| crystal | symmetry | functional | result | expt. |
|---|---|---|---|---|
| Ba(IO3)2·H2O | P-1 | r²SCAN+rVV10 | density 4.82 g/cm³; energy above competing phases -6 meV/atom; cohesive energy 3.65 eV/atom | Ba(IO3)2(H2O) (monoclinic, C2/c): density 4.66 g/cm³ |
| NiHg4As4P6 | F-43m | r²SCAN+rVV10 | density 7.04 g/cm³; energy above competing phases 122 meV/atom; cohesive energy 2.73 eV/atom; states at Fermi level 0.01 per eV per atom | - |
| gold tin antimonide Au2SnSb | P-6m2 | r2SCAN | density 11.22 g/cm³; energy above competing phases 21 meV/atom; cohesive energy 3.23 eV/atom; states at Fermi level 0.41 per eV per atom | - |
| Sc2Ti5Ge2N10 | P-3m1 | r²SCAN+rVV10 | density 5.16 g/cm³; energy above competing phases 29 meV/atom; cohesive energy 6.27 eV/atom; states at Fermi level 0.24 per eV per atom | - |
| gold sulfide Au2S | Pn-3m | r²SCAN+rVV10 | density 9.78 g/cm³; cohesive energy 3.60 eV/atom | density 11 g/cm³ (cubic, 298 K) |
| zinc blende GaN | F-43m | r2SCAN | density 6.09 g/cm³; energy above competing phases 7 meV/atom; cohesive energy 4.43 eV/atom | density 6.08 g/cm³ (zincblende); GaN (P63mc): cohesive energy 206 kcal/mol |
| gallium sulfide Ga2S3 | Cmc21 | r2SCAN | density 3.53 g/cm³; energy above competing phases 10 meV/atom; cohesive energy 3.71 eV/atom | Ga2S3 (Cc): cohesive energy 3.92 eV per atom (heats of formation); Ga2S3 (hexagonal): density 3.7 g/cm³ |
| iridium gallium silicide Ir4Ga8Si | Cmce | r2SCAN | density 11.13 g/cm³; energy above competing phases -16 meV/atom; cohesive energy 4.81 eV/atom | - |
| TaOCl3 | P42/mnm | r²SCAN+rVV10 | density 4.46 g/cm³; energy above competing phases -15 meV/atom; cohesive energy 5.11 eV/atom | - |
| dysprosium erbium lead boride Dy3Er3Pb2B2 | R-3m | r2SCAN | density 9.52 g/cm³; energy above competing phases 46 meV/atom; states at Fermi level 0.25 per eV per atom | - |
| GeS | Cmcm | r²SCAN+D4 | density 3.54 g/cm³; energy above competing phases 32 meV/atom | GeS (amorphous): density 3.31 g/cm³ (red-brown form, specific gravity) |
| MgCd3Sb2As6 | P1 | r²SCAN+rVV10 | density 5.60 g/cm³; energy above competing phases 34 meV/atom; cohesive energy 2.65 eV/atom | - |